First-principles data

## ThTl3, (111) film, about 11 Å thick, with Lu for the outermost Th
rev-vdW-DF2 results
remark: doubtful
work function: 4.18 eV

## (100) NbTiO4 surface (I-4m2), t_film = 5.9 Å
GGA-PBEsol results
work function: 3.53 eV

## NiPt (R-3m), (10-10) surface, 6.3 Å film
GGA-PBE results
work function: 5.31 eV

## Te, slab model of the (0001) surface, ≈12 Å thick, Te → S substitution at the outermost Te sites
HSE03 results
remark: doubtful: this k-mesh is coarse for a metal
work function: 6.39 eV